With HSE06, we obtain for V_O with added F near the a-SiO2/a-InGaZnO4 interface (model 2) (depth in a-SiO2 = 1.8 Å, relative to interface 2) (remark: one site in one model; shallow levels aren't counted) a stable defect charge from VBM to CBM of amorphous InGaZnO4 of 1 e.
With HISS, we obtain for O vacancy near the amorphous Al2O3/amorphous InGaZnO4 interface (a-Al2O3 side, 3.2 Å from interface 1, site with 4 Al nearest neighbors) (remark: one site in one model; shallow levels aren't counted; the defect moves or rebonds away from this site; a lower structure may be missing) a stable defect charge from VBM to CBM of amorphous InGaZnO4 of 2 e.
Calculations on an O vacancy near the interface of amorphous HfO2 on amorphous InGaZnO4 (1.8 Å into the amorphous HfO2 from interface 2, at a site bonded to 3 Hf) with HSE06 (remark: one site in one model; shallow levels aren't counted; the defect moves or rebonds away from this site; a lower structure may be missing) yield a stable defect charge from VBM to CBM of amorphous InGaZnO4 of 2 e.